DFT results

r2SCAN molecular dynamics run on bare Si0.5Ge0.5(100), with buckled dimers (p(2×2)), one impact of a neutral 5 eV H atom, incident along the normal, on a line that passes 0.80 Å from Ge at the top and 1.81 Å from Ge 1.5 Å below the top, slab at 0 K (remark: one trajectory, not a mean) finished: largest depth attained by H along the inward normal from the uppermost host atom (negative above it) = -0.29 Å, closest approach d_min of the incident particle to any Ge atom = 1.04 Å, closest approach d_min of the incident particle to any Si atom = 1.32 Å, maximum recoil energy of any Si target atom = 0.03 eV, maximum recoil energy of any Ge target atom = 0.22 eV
r2SCAN molecular dynamics run on bare Si(100), with buckled dimers (p(2×2)), one impact of a neutral 25 eV H atom, incident along the normal, on a line that passes 1.79 Å from Si at the top and 0.84 Å from Si 1.4 Å below the top, slab at 0 K (remark: the pseudopotentials make the closest collision's repulsion too low; one trajectory, not a mean) finished: largest depth attained by H along the inward normal from the uppermost host atom (negative above it) = 4.63 Å, closest approach d_min of the incident particle to any Si atom = 0.72 Å, maximum recoil energy of any Si target atom = 2.92 eV